We ran BLYP on monoclinic Ag₈Al₃Ga₃ (Pm) (Pm ordering, 42% unlike pairs) (remark: doubtful: it includes the strain energy of another functional's geometry) and found that its energy measured from that of the Pm ordering with an unlike-pair fraction of 67% is -1.539 meV/atom.
We ran r²SCAN on monoclinic InGa₂NAsP (Pm) (Pm ordering, 56% unlike pairs) and found that its energy measured from that of the Pm ordering with an unlike-pair fraction of 67% is -0.971 meV/atom.